First-principles data

compound & symmetry & system & functional & remark & result & lab value \\
\hline
Pu3Al & P4mm & neutral plutonium vacancy defect (Vac_Pu) (4-fold site), calculated in a cell of 32 atoms & r²SCAN & - & D(E) averaged from about 0.4 eV below to about 0.4 eV above E_F 1.568 states/eV per atom; near-E_F spin polarization 3.31 %; total magnetic moment per cell 6.538 μ_B; maximum local spin moment 5.135 μ_B & - \\
IrNi2 & I4/mmm & platinum incorporated on the iridium sublattice (Pt_Ir), 5.88% Pt doping & HISS & - & D(E) averaged from about 0.4 eV below to about 0.4 eV above E_F 0.747 states/eV per atom & - \\
TiS & P-6m2 & Re substituting for Ti, 1 in 18 & GFN1-xTB (tight binding) & doubtful: it relaxed to a cell whose proportions differ from the given one's by over 8% & D(E) averaged from about 0.4 eV below to about 0.4 eV above E_F 2.653 states/eV per atom & - \\
Yb2FeS4 & I41/amd & cobalt incorporated on the iron sublattice (Co_Fe), 1 in every 4 substituted & GGA-PBEsol & - & D(E) averaged from about 0.4 eV below to about 0.4 eV above E_F 3.046 states/eV per atom; near-E_F spin polarization 30.61 %; total magnetic moment per cell 13.9 μ_B; maximum local spin moment 3.266 μ_B & - \\
Ru2B3 & P63/mmc & - & vdW-DF2 & - & D(E) averaged from about 0.4 eV below to about 0.4 eV above E_F 0.210 states/eV per atom & - \\
TiCrC & P-62m & - & r²SCAN & doubtful: the average over energy may be far from the value at the Fermi level itself, and can even change the other way & D(E) averaged from about 0.4 eV below to about 0.4 eV above E_F 0.344 states/eV per atom & - \\
AgInSe2 & R-3m & V substituting for Ag, 1 in 7 & GGA-PBEsol & doubtful: the moment doesn't fit the electron count, so bands are partly filled on this k-mesh & D(E) averaged from about 0.4 eV below to about 0.4 eV above E_F 0.294 states/eV per atom; near-E_F spin polarization 34.43 %; total magnetic moment per cell 2.391 μ_B; maximum local spin moment 2.173 μ_B & - \\
CoCu3Al5 & C2 & - & HSE06 & doubtful: the cells may be in different spin or electronic states, so their differences needn't come from the stated change & D(E) averaged from about 0.4 eV below to about 0.4 eV above E_F 0.291 states/eV per atom; near-E_F spin polarization -4.85 %; maximum local spin moment 2.002 μ_B & - \\
Sr3Ti2O6 & I4/mmm & nitrogen incorporated on the oxygen sublattice (N_O) (next to 1 Ti), 16.7% N doping & BLYP & - & D(E) averaged from about 0.4 eV below to about 0.4 eV above E_F 0.361 states/eV per atom & - \\
Ag2InSe2S & Cc & - & r²SCAN+D3(BJ)-ATM & - & D(E) averaged from about 0.4 eV below to about 0.4 eV above E_F 0.522 states/eV per atom & - \\
TaNb14Ir & Cmmm & neutral niobium vacancy defect (Vac_Nb) (site 3 of 6), calculated in a cell of 32 atoms & GGA-PBEsol & - & D(E) averaged from about 0.4 eV below to about 0.4 eV above E_F 1.173 states/eV per atom & - \\
PtNi3Ge2 & P4mm & Ga substituting for Ge (next to 5 Ni and 4 Pt), 25% Ga & LDA & - & D(E) averaged from about 0.4 eV below to about 0.4 eV above E_F 0.355 states/eV per atom & - \\
Zr2Ta3Ir & P63/mmc & - & r²SCAN & - & D(E) averaged from about 0.4 eV below to about 0.4 eV above E_F 0.660 states/eV per atom & - \\
TiNbMo6 & Amm2 & neutral Ti-on-Mo antisite (site 4 of 4), 32-atom cell & GGA-PBEsol & - & D(E) averaged from about 0.4 eV below to about 0.4 eV above E_F 0.683 states/eV per atom & - \\
In3SbSe2 & I4/mmm & neutral antimony antisite on the indium site (Sb_In) (next to 1 Sb and 5 Se), calculated in a cell of 30 atoms & SOGGA & - & D(E) averaged from about 0.4 eV below to about 0.4 eV above E_F 0.330 states/eV per atom & - \\
Mg3Y3AgCuZn & P-6 & neutral yttrium vacancy defect (Vac_Y), calculated in a cell of 27 atoms & r²SCAN & - & D(E) averaged from about 0.4 eV below to about 0.4 eV above E_F 0.776 states/eV per atom & - \\
Fe4Ru8MgInGa2 & I4/mmm & - & TM & - & D(E) averaged from about 0.4 eV below to about 0.4 eV above E_F 0.794 states/eV per atom; near-E_F spin polarization 47.59 %; maximum local spin moment 2.787 μ_B & - \\
ordered Hf0.75Ti0.25Bi & Pmmn & neutral bismuth antisite on the titanium site (Bi_Ti), calculated in a cell of 32 atoms & rVV10 & - & D(E) averaged from about 0.4 eV below to about 0.4 eV above E_F 0.755 states/eV per atom & - \\
ZrMn6AlIn5 & P-6m2 & - & r²SCAN & - & D(E) averaged from about 0.4 eV below to about 0.4 eV above E_F 0.548 states/eV per atom; near-E_F spin polarization -33.66 %; maximum local spin moment 3.752 μ_B & - \\
Sc5PtPd2 & Fmmm & neutral palladium vacancy defect (Vac_Pd), calculated in a cell of 32 atoms & HSE12s & - & D(E) averaged from about 0.4 eV below to about 0.4 eV above E_F 0.845 states/eV per atom & - \\
V5Se4 & I4/m & Si substituting for V (12-fold site), 1 in 15 & MS1 & - & D(E) averaged from about 0.4 eV below to about 0.4 eV above E_F 0.517 states/eV per atom & - \\
InGa4PSb4 & R3m & - & r²SCAN-L & - & D(E) averaged from about 0.4 eV below to about 0.4 eV above E_F 0.059 states/eV per atom & - \\
Rh3Al2Pt22 & P1 & closely spaced dopants & r²SCAN & - & D(E) averaged from about 0.4 eV below to about 0.4 eV above E_F 1.142 states/eV per atom & - \\
hcp Ni & P63/mmc & - & HSE12s & - & D(E) averaged from about 0.4 eV below to about 0.4 eV above E_F 0.276 states/eV per atom; near-E_F spin polarization -16.41 %; maximum local spin moment 0.993 μ_B & Ni (fcc, Fm-3m): ordered moment = 0.6 μB (for Ni, 0 K, neutron diffraction) \\
FeNi7 & I4/mmm & neutral nickel vacancy defect (Vac_Ni) (next to 12 Ni), calculated in a cell of 32 atoms & r²SCAN & - & D(E) averaged from about 0.4 eV below to about 0.4 eV above E_F 0.844 states/eV per atom; total magnetic moment per cell 30.98 μ_B; maximum local spin moment 3.106 μ_B & - \\
Sc6Cu5Zn & Cmmm & tungsten incorporated on the scandium sublattice (W_Sc) (next to 7 Cu, 6 Sc and 1 Zn), 1 in every 18 substituted & SOGGA & - & D(E) averaged from about 0.4 eV below to about 0.4 eV above E_F 0.907 states/eV per atom & - \\
Ga6N5Sb & Pm & neutral copper interstitial (Cu_i), calculated in a cell of 24 atoms & GGA-PBEsol & - & D(E) averaged from about 0.4 eV below to about 0.4 eV above E_F 0.123 states/eV per atom & - \\
Ru2Ni6Si3Ge & Pm & - & r²SCAN & - & D(E) averaged from about 0.4 eV below to about 0.4 eV above E_F 0.578 states/eV per atom; mixing enthalpy with respect to Pmc21 RuNi3Ge2 and Pmc21 RuNi3Si2 -6.903 meV atom⁻¹ & - \\
monoclinic Pt3Si & - & gold incorporated on the silicon sublattice (Au_Si), 1 in every 8 substituted & HSE06 & - & D(E) averaged from about 0.4 eV below to about 0.4 eV above E_F 0.342 states/eV per atom & - \\
Fe6BGe2 & P-62m & neutral germanium vacancy defect (Vac_Ge), calculated in a cell of 27 atoms & TM & - & D(E) averaged from about 0.4 eV below to about 0.4 eV above E_F 0.641 states/eV per atom; near-E_F spin polarization -39.58 %; total magnetic moment per cell 39.44 μ_B; maximum local spin moment 2.441 μ_B & - \\
Pd3Ni7 & P-6m2 & iron incorporated on the nickel sublattice (Fe_Ni) (site 2 of 4), 4.76% Fe doping & GGA-PBEsol & - & D(E) averaged from about 0.4 eV below to about 0.4 eV above E_F 1.520 states/eV per atom; near-E_F spin polarization -55.92 %; total magnetic moment per cell 17.92 μ_B; maximum local spin moment 2.833 μ_B & - \\
FePd2O6 & - & neutral iron vacancy defect (Vac_Fe) in a sheet, calculated in a cell of 36 atoms & r²SCAN+rVV10 & - & D(E) averaged from about 0.4 eV below to about 0.4 eV above E_F 0.279 states/eV per atom; near-E_F spin polarization -90.04 %; total magnetic moment per cell 10 μ_B; maximum local spin moment 2.259 μ_B & - \\